First-principles data

Compound	Case	Theory	Remark	Density of states within about 0.2 eV of the Fermi energy [states/eV per atom]
Sb	slab cut parallel to the (10-11) plane, approximately 11 Å thick, with As on the outermost Sb sites	PBE	doubtful: a label or description may not fit the structure that was computed	0.319